clean copper (111) versus OH-terminated amorphous SiO2 (4.1 OH/nm²), initial uptake of tetrakis(dimethylamido)hafnium after the inhibitor 2,2,6,6-tetramethyl-3,5-heptanedione (enol) (100 Pa; a layer with a one-molecule gap in each cell wherever it stays), gas-phase precursor at a pressure of 10 Pa by transition-state theory on r²SCAN+rVV10 (no better than guessing on published processes) (remark: this method missed its lab check on sticking probabilities; first steps on ideal surfaces, not a film's selectivity; one patch of a glass that a learned potential made; the slab has a lower form; this approach missed its lab check on selectivity; uptake on Cu(111) may be too high; uptake on SiO2 is rough) → decadic logarithm of the uptake rate ratio r(Cu(111))/r(SiO2) at 250 °C -0.5